Task: estimate the DFT-PBEsol result for NiPt (space group Pm-3m, cubic).
Answer: volume 12.8 Å^3/atom

Q: What does DFT-PBEsol give for GaAlP2 (space group P3m1) (+2.4% biaxial strain in the (11-20) plane) (remark: doubtful)?
A: The CBM effective mass is 0.29 mₑ.

Q: What does DFT-r2SCAN give for HgSbS2 (space group P3m1, trigonal) (remark: doubtful)?
A: The near-Fermi-level density of states (DOS, window half-width ≈ 0.2 eV) is 0.714 states/eV per atom and the Fermi velocity averaged over the Fermi surface is 2.582 10⁵ m/s.

Task: estimate the MACE-MPA-0 (machine-learned potential) result for LuGaO3 (space group I4/mcm, tetragonal).
Answer: lowest ω_opt(Γ) (< 0 if imaginary) -244.6 1/cm

Q: What does MACE-MPA-0 (machine-learned potential) give for Sn6SSe3Te2 (space group P3m1, trigonal)?
A: The lowest ω_opt(Γ) (< 0 if imaginary) is 29.64 1/cm.

Q: What does PBE+D4 give for InAlO3 (space group P63/mmc)?
A: The computed E_gap is 2.39 eV.

Q: What does Stillinger-Weber (force field) give for CdHg2SeTe2 (space group P3m1, trigonal) (sheared by +3.6% between the [1-100] and [11-20] axes) (remark: without LO-TO splitting)?
A: The top zone-centre optical mode is 238 1/cm.

Q: What does PBE+D3(BJ) give for ZrVS3Se (space group P3m1, trigonal)?
A: The volume is 19.8 Å^3/atom.